First-principles data

When the Bi–vacancy pair (E center) in Si (charge 0, spin 1/2, about Cs symmetry, nucleus: Bi with 3 Si at 2.71 Å, part of the defect, 3.35 Å from the atom with the most spin) is calculated with r²SCAN on HSE06 geometries (remark: the ground state is unsure; may be spin-contaminated), the integrated spin magnetization in the atom's Voronoi volume is 0.002 electrons. We ran optB88-vdW//rev-vdW-DF2 on N adatom on Ir(111) at an hfac precoverage of 1.9×10¹⁴ cm⁻² (1.61 nm² cell, hfac: hexafluoroacetylacetonate) (remark: the same calculation in rev-vdW-DF2 missed its lab check on clean surfaces) and found that its energy of formation from NH₃(g) and H₂(g) is 0.60 eV. We ran LAK ΔSCF on r²SCAN geometries on an O atom (neighbours Ga at 2.01 Å (which has 4 O), Zn at 2.05 Å (4 O), Zn at 2.06 Å (4 O), In at 2.23 Å (6 O); 2.28 Å from the defect) at an O vacancy (charge +2; the missing O was bonded to 2 Ga and 2 Zn; nearest metals Ga at 1.7 Å, Zn at 2.1 Å, Ga at 2.5 Å, Zn at 2.7 Å and Ga at 3.1 Å) in InGaZnO₄ in a low-density amorphous state at 4.75 g/cm³ (remark: not checked against measurements; a learned potential made the glass; includes a lasting rearrangement of the glass; without the cell's charged background, about 0.2 eV higher per unit of positive charge) and found that its ΔBE(O 1s) relative to the O mean in the defect-free film is 0.51 eV. We ran r²SCAN on r²SCAN+rVV10 geometries on a Si atom (bonded to C and 3 Cl, and to O of the surface) of intact adsorbed SiMeCl3 on hydroxylated m-HfO₂(-111) with terminal and bridging OH coverages of 2.3 and 2.3 nm⁻² (coverage = 0.76/nm2) (remark: at best metastable, as a reacted form is lower) and found that its Q_Bader of Si (ground state) is 2.88 e, its Bader atomic charge q(Si) in the core-hole final state, hole charge counted is 2.14 e and its ΔN_Bader of the adsorbate (core-hole state minus ground state, overestimates charge transfer) is 0.28. We ran PBEsol on diffusion of the pair of substitutional S and a vacancy on Ir sites along the Σ5 (310)[001] symmetric tilt grain boundary in CsCl-type IrAl (remark: not checked against measurements; a lower path may exist) and found that its activation energy for migration along [001] is 2.36 eV. When a pair made of an Al-for-Si substitution and a S-for-O substitution in low quartz (SiO₂) (q = +2, S = 1/2, approximately C1 symmetry) is calculated with HSE06, the sum of Al atomic spin populations is 0.00 electrons, the sum of O atomic spin populations is 0.27 electrons, the sum of S atomic spin populations is 0.73 electrons and the sum of Si atomic spin populations is 0.00 electrons. We ran r²SCAN with HSE06 band edges on an interstitial Cl atom in Zn₄SeS₃ in P-43m (ordered alloy) (remark: a lower state may be missing; the guest may have taken a host atom's site; the host's gap may be too narrow) and found that its charge-state transition level (-/+) referenced to the VBM is 1.53 eV and its charge-state transition level (-/+) under the CBM is 1.51 eV. We ran r2SCAN on a lattice B atom given an initial recoil energy in BN in F-43m (E_PKA = 97.2 eV, one run, T = 0 K, 184 atoms, CN = 4 (N), initial velocity along [-1 0.15 0.55], 46° off the PKA→bonded neighbor vector, impact parameter b = 0.7 Å to N 2.9 Å ahead) (remark: not checked against measurements) and found that its stored energy of the relaxed damage is 15.46 eV. We ran HISS on a pair made of a Sc-for-Al substitution and a vacant Al site in AlN (total spin moment of 2 μB in the +1 charge state and 3 μB in the 0 charge state, with a metastable structure in the 0 charge state) (remark: the spin is unsure; may be a broken-symmetry spin state; the pair isn't bound at some charges; such values missed their lab check) and found that its reorganisation energy λ for q = +1, starting at the q = 0 equilibrium geometry is 0.79 eV, its electron–phonon coupling strength (Huang–Rhys factor) in charge state +1, from the geometry of charge state 0 is 15, its 1D effective phonon energy ħΩ, charge +1, +1/0 CCD is 44 meV, its reorganisation energy λ for q = 0, starting at the q = +1 equilibrium geometry is 0.61 eV, its electron–phonon coupling strength (Huang–Rhys factor) in charge state 0, from the geometry of charge state +1 is 11 and its 1D effective phonon energy ħΩ, charge 0, +1/0 CCD is 43 meV. When a Sb-for-Si substitution in sinoite (Si₂ON₂) is calculated with HSE06 (remark: a charge may not be stable; an unsure finite-size correction; the carriers may be the host's own; the host's gap may be too narrow; this method missed its lab check), the charge-state transition level (5-/3-) under the CBM is 0.15 eV. We ran r²SCAN+rVV10 on OH adsorbed on GaAs(110), with one OH on each top Ga and one H on each top As (coverage 0.74 per nm², intact) (remark: the surface is metastable, as it has a lower form; at best metastable, as a reacted form is lower in r2SCAN+rVV10; a bond of the surface opens) and found that its surface deformation energy is 1.36 eV, its deformation energy of the adsorbate is 0.00 eV, its adsorbate-slab interaction energy, excluding deformation energies is -3.17 eV, its nonlocal correlation contribution to the adsorption energy (dispersion) is -0.12 eV, its ZPE change on adsorption is 0.15 eV and its largest harmonic wavenumber of the adsorbed species is 3380 cm⁻¹. When N on Ge's site next to interstitial O in diamond-cubic Ge in Fd-3m (net spin 1 μB at charge 0 and 0 μB at charge -1) is calculated with HSE06, the charge-state transition level (-/0) referenced to the VBM is 0.35 eV and the charge-state transition level (-/0) under the CBM is 0.44 eV. We ran r2SCAN on boron interstitial in amorphous WSi₂ (largest interstitial voids as initial sites, relaxed, arithmetic mean over sites) (remark: not checked against measurements; a learned potential made the glass) and found that its E_sol (ref. bulk B) is 0.50 eV. When an O atom (bonded to 2 In and 1 Ga; 3.01 Å from the defect) at an O vacancy holding two H (charge +2; as one H on metal and a hydroxyl; the missing O was bonded to 2 In and 2 Ga; nearest metals Ga at 2.0 Å, In at 2.3 Å, Ga at 2.3 Å, In at 3.0 Å and In at 3.3 Å) in indium gallium oxide (amorphous, 1 In per 1 Ga) is calculated with r2SCAN (remark: not checked against measurements; a learned potential made the glass; without the cell's charged background, about 0.2 eV higher per unit of positive charge; with the core hole its sign may differ), the initial-state ΔBE(O 1s) vs. the O mean in the defect-free film is -0.36 eV and the O 1s binding energy shift in the initial-state approximation, relative to the same atom without the defect is 0.07 eV. When interstitial oxygen near the interfaces of SiO₂ with the two polar faces of Al₀.₂₅Ga₀.₇₅N (5.7 Å into the amorphous SiO2 from interface 2, the N face, (000-1), of Al0.25Ga0.75N against SiO2, bonded to 1 O + 1 Si at charge +1, bonded to 1 Ga + 1 Si at charge -2) is calculated with HSE06 (remark: one site in one model), the net spin moment of the cell at charge +1 is 1 μB, the distance from the O atom to its nearest bonded neighbour, O, charge state +1 is 1.299 Å, the IAO partial charge on O (charge state +1) is -0.18 e and the largest local magnetic moment by Hirshfeld analysis, on O, charge state +1 is 0.46 μB. We ran HISS on O_i near the SiO₂/Si₀.₅Ge₀.₅(001) interface, Si₀.₅Ge₀.₅ strained to Si (0.8 Å into the Si0.5Ge0.5 from interface 2, bonded to 2 Si at charge 0, bonded to 2 Si at charge -2, Fermi level at the VBM of Si0.5Ge0.5, against O2 molecules) (remark: one site in one model; its rebonding leaves an atom further out short of a bond; its depth differs with its charge; not checked against measurements) and found that its formation energy of the defect with charge q = -1 is -1.34 eV and its formation energy of the defect with charge q = -2 is -0.27 eV.